According to PBEsol, Cs2AgCuBr6 (I4/mmm) has a G_H of 8.53 GPa, an E_Hill of 21.84 GPa, a C11 of 39.68 GPa, a C12 of 20.61 GPa, a C13 of 5.27 GPa and a C33 of 21.31 GPa.

At the PET-OMAD-S (machine-learned potential) level, Ti4CdSiC2 (P-6m2) (on the lattice of Ti4InSiC2) shows a G_H of 77.38 GPa, an E_Hill of 194.0 GPa, a C11 of 247.7 GPa, a C12 of 79.07 GPa, a C13 of 71.54 GPa and a C33 of 241.6 GPa.

According to PET-MAD-S 1.6 (machine-learned potential), Cu2HgGeTe4 (Ama2, #40) has a G_H of 15.49 GPa, an E_Hill of 41.87 GPa, a max. Γ phonon freq. (computed cell) of 198.5 cm⁻¹, an energy difference ΔE with respect to the I-42m ordered configuration of 55.25 meV per atom, a VRH Poisson's ratio of 0.351 and a longitudinal wave velocity of the polycrystalline aggregate of 3.220 km s⁻¹.

At the PBEsol level, SnSi5 (R32) (on the lattice of GeSi5) shows a G_H of 50.97 GPa, an E_Hill of 131.5 GPa, a C11 of 181.7 GPa, a C12 of 69.77 GPa, a C13 of 54.25 GPa and a C33 of 222.5 GPa.

According to MACE-MPA-0 (machine-learned potential), SmLiO2 (R-3m, #166) has a G_H of 25.06 GPa, an E_Hill of 69.00 GPa, a C11 of 167.6 GPa, a C12 of 58.15 GPa, a C13 of 45.99 GPa and a C33 of 205.0 GPa.

According to MACE-MPA-0 (machine-learned potential), Lu3S4 (I-43d, #220) has a G_H of 35.66 GPa, an E_Hill of 93.06 GPa, a C11 of 153.3 GPa, a C12 of 42.62 GPa, a C44 of 26.37 GPa and a VRH Poisson's ratio of 0.305.

At the Stillinger-Weber (force field) level, ordered Cd0.75Hg0.25Se (R3m, #160) shows a G_H of 27.70 GPa, an E_Hill of 70.78 GPa, a C11 of 92.95 GPa, a C12 of 34.59 GPa, a C13 of 31.62 GPa and a C33 of 95.94 GPa.

According to PET-OMat-S (machine-learned potential), Al3CoNi (P3m1, #156) has a G_H of 78.06 GPa, an E_Hill of 196.3 GPa, a C11 of 232.8 GPa, a C12 of 93.24 GPa, a C13 of 73.34 GPa and a C33 of 269.2 GPa.

At the MACE-MPA-0 (machine-learned potential) level, FePd3Cu (Cmcm, #63) shows a G_H of 61.58 GPa, an E_Hill of 164.0 GPa, a VRH Poisson's ratio of 0.332, a longitudinal wave velocity of the polycrystalline aggregate of 4.881 km s⁻¹, a speed of sound (shear waves, polycrystal) of 2.450 km s⁻¹ and a Debye temperature (elastic) of 337.8 K.

At the SevenNet-0+D3(BJ) (machine-learned potential) level, SnP2O6F2 (P-3, #147) shows a G_H of 17.92 GPa, an E_Hill of 41.27 GPa, a C11 of 75.16 GPa, a C12 of -0.30 GPa, a C13 of 9.54 GPa and a C33 of 18.89 GPa.

According to PET-MAD-S 1.6+D3(BJ) (machine-learned potential), C4H4BI3N2 (P-1, #2) has a G_H of 6.46 GPa, an E_Hill of 16.03 GPa and a VRH Poisson's ratio of 0.241.

At the MACE-MPA-0 (machine-learned potential) level, Sr3Cd2O5 (Immm, #71) shows a G_H of 37.20 GPa, an E_Hill of 96.34 GPa, a VRH Poisson's ratio of 0.295, a longitudinal wave velocity of the polycrystalline aggregate of 4.753 km s⁻¹, a speed of sound (shear waves, polycrystal) of 2.564 km s⁻¹ and a Debye temperature (elastic) of 333.6 K.

According to PET-MAD-S 1.6 (machine-learned potential), Ga2AlB2P5 (R3m) has a G_H of 71.10 GPa, an E_Hill of 174.2 GPa, a C11 of 199.1 GPa, a C12 of 54.14 GPa, a C13 of 48.55 GPa and a C33 of 253.9 GPa.

According to r²SCAN, wurtzite InP (P63mc) has a G_H of 34.25 GPa, an E_Hill of 88.00 GPa, a C11 of 117.5 GPa, a C12 of 49.01 GPa and a C13 of 35.75 GPa. In experiments on InP (F-43m), the shear modulus is 33 GPa. In experiments on InP (zincblende, F-43m), the Young's modulus is 93.8 GPa (isotropic polycrystal average).

At the SevenNet-0 (machine-learned potential) level, SrCa3MgIn3 (R-3m, #166) (50% unlike-species pairs, R-3m ordering) shows a G_H of 9.75 GPa, an E_Hill of 26.44 GPa, a max. Γ phonon freq. (computed cell) of 151.9 cm⁻¹, an E_rel (reference: R3m ordering, 50% unlike pairs) of 5.925 meV per atom, a VRH Poisson's ratio of 0.356 and a longitudinal wave velocity of the polycrystalline aggregate of 3.331 km s⁻¹.

At the MACE-MPA-0 (machine-learned potential) level, CdGa4S7 (C2/c, #15) shows a G_H of 18.79 GPa, an E_Hill of 49.53 GPa, a VRH Poisson's ratio of 0.318, a longitudinal wave velocity of the polycrystalline aggregate of 4.419 km s⁻¹, a speed of sound (shear waves, polycrystal) of 2.284 km s⁻¹ and a Debye temperature (elastic) of 265.2 K.

According to SevenNet-0 (machine-learned potential), TaCu5Au4 (C2/m, #12) has a G_H of 29.80 GPa, an E_Hill of 83.85 GPa, a VRH Poisson's ratio of 0.407, a longitudinal wave velocity of the polycrystalline aggregate of 3.655 km s⁻¹, a speed of sound (shear waves, polycrystal) of 1.450 km s⁻¹ and a Debye temperature (elastic) of 198.0 K.

According to PET-OMat-S (machine-learned potential), Ag2ZnGeSe3Te (Cm, #8) has a G_H of 16.14 GPa, an E_Hill of 43.33 GPa, a VRH Poisson's ratio of 0.343, a longitudinal wave velocity of the polycrystalline aggregate of 3.502 km s⁻¹, a speed of sound (shear waves, polycrystal) of 1.714 km s⁻¹ and a Debye temperature (elastic) of 190.7 K.

According to MACE-MPA-0 (machine-learned potential), Ti2Sn (P63/mmc, #194) has a G_H of 65.56 GPa, an E_Hill of 169.7 GPa, a C11 of 245.8 GPa, a C12 of 131.3 GPa, a C13 of 52.23 GPa and a C33 of 278.1 GPa.

According to MACE-MPA-0 (machine-learned potential), IrCoCu2Al6 (P3m1, #156) has a G_H of 76.76 GPa, an E_Hill of 193.5 GPa, a C11 of 227.7 GPa, a C12 of 88.68 GPa, a C13 of 72.72 GPa and a C33 of 293.5 GPa.

At the SevenNet-l3i5 (machine-learned potential) level, MgZrNi4 (F-43m) shows a G_H of 53.48 GPa, an E_Hill of 145.1 GPa, a C11 of 223.4 GPa, a C12 of 142.1 GPa, a C44 of 64.26 GPa and a VRH Poisson's ratio of 0.357.

According to SevenNet-l3i5 (machine-learned potential), Ba2IrNiCd4 (Amm2, #38) has a G_H of 14.74 GPa, an E_Hill of 38.65 GPa, a VRH Poisson's ratio of 0.311, a longitudinal wave velocity of the polycrystalline aggregate of 2.651 km s⁻¹, a speed of sound (shear waves, polycrystal) of 1.388 km s⁻¹ and a Debye temperature (elastic) of 155.1 K.

According to SevenNet-0+D3(BJ) (machine-learned potential), InB6Sb7 (R3) has a G_H of 28.39 GPa, an E_Hill of 78.07 GPa, a C11 of 145.5 GPa, a C12 of 83.72 GPa, a C13 of 80.72 GPa and a C33 of 155.7 GPa.

At the MACE-MPA-0 (machine-learned potential) level, Zr3TiS (Pm-3m, #221) shows a G_H of 37.61 GPa, an E_Hill of 101.0 GPa, a C11 of 229.8 GPa, a C12 of 45.45 GPa, a C44 of 18.53 GPa and a VRH Poisson's ratio of 0.343.